Calculated properties

Task: estimate the SG4 result for As5P2SbZn4 (Cm) (remark: doubtful: it includes the strain energy of another functional's geometry).
Answer: energy relative to the composition-weighted average of Zn2PSb3 and Zn2PAs3 in their Cmc21 forms -2.628 meV atom⁻¹